Simulation summary

PBE predicts that a (10-10)-oriented hexagonal CdS surface (P6$_3$mc) (7.3 Å thick film) has a mean distance to the closest neighbouring atom of 2.465 angstrom, a geometric slab thickness excluding atomic radii of 6.691 angstrom and a minimum interatomic distance of 2.410 angstrom.

PBE predicts that the (100) surface of Ni2MnGa (I4/mmm) (7.6 Å film) has a mean distance to the closest neighbouring atom of 2.483 angstrom, a geometric slab thickness excluding atomic radii of 5.917 angstrom and a minimum interatomic distance of 2.407 angstrom.

PBEsol predicts that a (110)-oriented cubic ZrSiO$_4$ surface (F-43m) (11.7 Å thick film) has a mean distance to the closest neighbouring atom of 1.674 angstrom, a geometric slab thickness excluding atomic radii of 11.03 angstrom and a minimum interatomic distance of 1.543 angstrom.

PBEsol predicts that a (100)-oriented orthorhombic Li$_2$Sr$_2$CTe surface (Pmn2$_1$) (6.2 Å thick film) has a mean distance to the closest neighbouring atom of 2.428 angstrom, a geometric slab thickness excluding atomic radii of 6.342 angstrom and a minimum interatomic distance of 1.295 angstrom.

LDA gives a (11-20)-oriented film of BaSi$_2$ (approximately 10 Å thick, with La on the outermost Ba sites) a mean distance to the closest neighbouring atom of 2.684 angstrom, a geometric thickness (center to center of the outermost atoms) of 8.284 angstrom and a separation between a replacement atom and the closest atom in the rest of the thin film of 3.312 angstrom.

PBE predicts that a (010)-oriented orthorhombic FeSb$_2$ surface (Pnnm) (16.3 Å thick film) has a mean distance to the closest neighbouring atom of 2.568 angstrom, a geometric slab thickness excluding atomic radii of 15.11 angstrom and a minimum interatomic distance of 2.549 angstrom.

PBEsol predicts that a (101)-oriented tetragonal BaCu$_2$As$_2$ surface (I4/mmm) (11.8 Å thick film) has a mean distance to the closest neighbouring atom of 2.563 angstrom, a geometric slab thickness excluding atomic radii of 10.57 angstrom and a minimum interatomic distance of 2.295 angstrom.

PBE predicts that a (100)-oriented monoclinic Ag surface (C2/m) (8.8 Å thick film) has a mean distance to the closest neighbouring atom of 2.861 angstrom, a geometric slab thickness excluding atomic radii of 7.120 angstrom and a minimum interatomic distance of 2.858 angstrom.